Simulation summary

Compound, Functional, Remark, Result
rhombohedral GeSb2Te4(0001) grown on cubic Xe(111), r²SCAN+rVV10 with HSE06 band edges, -, band offset VBM(GeSb2Te4) − VBM(Xe) 3.37 eV
TaN(10-11) (P-62m)/tetragonal SrWO4(001) interface, r²SCAN+rVV10 with HSE06 band edges, this method failed a lab check: a barrier's change between two metals on one substrate, Schottky barrier height for electrons 0.63 eV; Schottky barrier height for holes 5.32 eV
Hf2Ga3 in contact with α-Ga2O3(11-20), r2SCAN meta-GGA, -, interface energy E_int -1.23 J m-2
film of cubic Sr3SnO(110) on hexagonal WN(10-10), r²SCAN+rVV10, -, interfacial work of separation 1.29 J m-2; shortest film–substrate distance 2.58 angstrom; interfacial contact potential -3.20 eV
"a-SiO2/largely crystalline HfO2 with a dipole layer of mixed oxide, 50% Dy plus 50% W", r²SCAN with HSE06's opening, a learned potential made the glass; 4f levels left out, calculated slab Eg 4.105 eV
film of orthorhombic Cu2GeTe3(010) on orthorhombic BaTiO3(100), r²SCAN+rVV10, -, shortest film–substrate distance 2.07 angstrom; interface dipole Δ 2.09 eV
β-(Al0.625Ga0.375)2O3/β-AlGaO3 heterojunction grown on β-(Al0.625Ga0.375)2O3(−201), a dielectric-dependent hybrid + spin-orbit coupling, this method failed a lab check: barrier for holes, band offset VBM(β-(Al0.625Ga0.375)2O3) − VBM(β-AlGaO3) -0.099 eV
Sn(100) on MgAl2O4(001) (spinel structure), r²SCAN+rVV10, this method failed a lab check: a work of adhesion's change between two substrates, "interfacial work of separation 0.41 J m-2; min(W_sep, 2γ_metal) 0.41 J m-2; equilibrium wetting angle θeq 108 deg"
hexagonal Ti3Al(0001)/rhombohedral TeO3(0001) interface, r²SCAN+rVV10 with HSE06 band edges, this method failed a lab check: a barrier's change between two metals on one substrate, Schottky barrier height for electrons 0.65 eV; Schottky barrier height for holes 2.49 eV
GaN(10−10) with a TiAl(101) overlayer, r²SCAN+rVV10, this method failed its lab check, "interfacial work of separation 2.96 J m-2; min(W_sep, 2γ_metal) 2.96 J m-2; equilibrium wetting angle θeq 63 deg"
AlGaN (75% Al)/AlGaN (93.75% Al) heterojunction grown on Al0.9375Ga0.0625N(0001), HSE06 + spin-orbit coupling, this method failed a lab check: barrier for holes, band offset VBM(Al0.75Ga0.25N) − VBM(Al0.9375Ga0.0625N) 0.110 eV
Cmcm YGe(010) on Pnma BaCu2S2(100), r²SCAN+rVV10, -, shortest film–substrate distance 2.33 angstrom; interface dipole Δ -1.30 eV
SrHf0.75Ge0.25O3/AgTaO3 heterojunction grown on PrScO3(001), a dielectric-dependent hybrid + spin-orbit coupling, this method failed a lab check: barrier for electrons, band offset CBM(AgTaO3) − CBM(SrHf0.75Ge0.25O3) -2.337 eV
I41/amd Sn(110) on P42/nmc HfO2(101), r²SCAN+rVV10, -, shortest film–substrate distance 2.21 angstrom; interface dipole Δ 0.20 eV
R-3 La4Ti3O12(0001) on P63/mmc WSe2(0001), r²SCAN+rVV10, -, interfacial work of separation 0.50 J m-2; shortest film–substrate distance 3.22 angstrom; interface dipole Δ -0.28 eV
cubic AlSb(110) grown on tetragonal HfGeO4(112), r²SCAN+rVV10 with HSE06 band edges, -, band offset VBM(AlSb) − VBM(HfGeO4) 3.29 eV; band offset CBM(AlSb) − CBM(HfGeO4) -1.40 eV